{"formula": "gas-phase ligand-exchange reaction NbF5 + SiH2Cl2 → NbHF4 + SiHCl2F", "xc": "PW6B95-D3(BJ)//ωB97X-D3(BJ)", "remark": "not checked against measurements", "activation enthalpy at 298 K relative to the separated reactants on the singlet surface [kJ/mol]": 55.7}
{"formula": "gas-phase reaction AlMe2(OiPr) + NH3 → AlMe(NH2)(OiPr) + CH4", "xc": "ωB97M(2)//PBE0-D3(BJ)", "remark": "not checked against measurements; the barrier from the reactants' complex may be much higher", "enthalpy of activation, ΔH‡, at T = 298 K for a single step, with separated reactants as the zero of enthalpy [kJ/mol]": 32.1}
{"formula": "gas-phase reaction Ti(NiPr2)(OMe)3 → TiH(OMe)3 + iPrN=CMe2", "xc": "CCSD(T)//PBE0-D3(BJ)", "remark": "not checked against measurements", "enthalpy of activation at 298 K (one step) [kJ/mol]": 173.7}
{"formula": "gas-phase reaction Rh(Me-amd)(CO)2 + SiH4 → RhH(Me-amd)(SiH3)(CO)2", "case": "Me-amd: N,N'-dimethylacetamidinate", "xc": "ωB97M-V//ωB97X-D3(BJ)", "remark": "this method missed its lab check on activation energies", "activation enthalpy at 298 K relative to the separated reactants on the singlet surface [kJ/mol]": 43.2}
{"formula": "gas-phase reaction AlH2(CH3) → AlH + CH4", "xc": "PBE0-D3(BJ)", "remark": "the same calculation in ωB97M-V missed its lab check on main-group barriers", "activation enthalpy at 298 K (one step) [kJ/mol]": 292.1, "entropy of activation at 298 K and 1 bar for a single step [J/(mol K)]": -2}
{"formula": "the gas-phase reaction Al(CH3)3 → Al(CH2)(CH3) + CH4", "xc": "PBE0-D3(BJ)", "remark": "the same calculation in ωB97M-V missed its lab check on main-group barriers", "activation enthalpy at 298 K (one step) [kJ/mol]": 306.8, "entropy of activation at 298 K and 1 bar for a single step [J/(mol K)]": -11}
{"formula": "gas-phase reaction In(OiPr) → InH + Me2CO", "xc": "PBE0-D3(BJ)//ωB97M-V", "remark": "not checked against measurements; the saddle lies below the separated products", "enthalpy of activation at 298 K (one step) [kJ/mol]": 111.6}
{"formula": "gas-phase reaction TaF4(OEt) → TaF4(OH) + C2H4", "xc": "ωB97M-V//PBE0-D3(BJ)", "remark": "not checked against measurements", "enthalpy of activation at 298 K (one step) [kJ/mol]": 217.1, "Δ‡G (one step, 298 K, 1 bar) [kJ/mol]": 218, "Δ‡G (one step, 500 K, 1 bar) [kJ/mol]": 218, "Δ‡G (one step, 700 K, 1 bar) [kJ/mol]": 217}
{"formula": "the gas-phase reaction GaH2Br → GaH + HBr", "xc": "CCSD(T)//PBE0-D3(BJ)", "remark": "not checked against measurements", "enthalpy of activation at 298 K (one step) [kJ/mol]": 210.1}
{"formula": "the gas-phase reaction In(NEtMe)3 + H2S → In(NEtMe)2(SH) + HNEtMe", "xc": "PBE0-D3(BJ)//ωB97M-V", "remark": "not checked against measurements; the reactants first form a complex; the barrier from the reactants' complex may be much higher", "enthalpy of activation, ΔH‡, at T = 298 K for a single step, with separated reactants as the zero of enthalpy [kJ/mol]": -43.4}
{"formula": "gas-phase reaction Mg(OEt)2 + H2O → Mg(OH)(OEt) + EtOH", "xc": "CCSD(T)//PBE0-D3(BJ)", "remark": "not checked against measurements; the saddle lies below the separated products; the reactants first form a complex; the barrier from the reactants' complex may be much higher", "enthalpy of activation, ΔH‡, at T = 298 K for a single step, with separated reactants as the zero of enthalpy [kJ/mol]": -78.8}
{"formula": "gas-phase reaction Sn(OEt)4 → Sn(OH)(OEt)3 + C2H4", "xc": "ωB97M-V//PBE0-D3(BJ)", "remark": "not checked against measurements", "enthalpy of activation at 298 K (one step) [kJ/mol]": 253.1, "Δ‡G (one step, 298 K, 1 bar) [kJ/mol]": 249, "Δ‡G (one step, 500 K, 1 bar) [kJ/mol]": 245, "Δ‡G (one step, 700 K, 1 bar) [kJ/mol]": 242}